Computed values

Crystal	System	Theory	Remark	Shortest distance from the molecule's Ru to the surface's H [Å]	Total Bader charge of the adsorbed molecule [e]
amorphous WO3, OH coverage 4.1 nm⁻² (native WOx model)	(2,4-dimethylpentadienyl)(ethylcyclopentadienyl)ruthenium adsorbed, 1.46 nm² cell	r²SCAN+rVV10	one patch of a glass that a learned potential made	2.22	0.19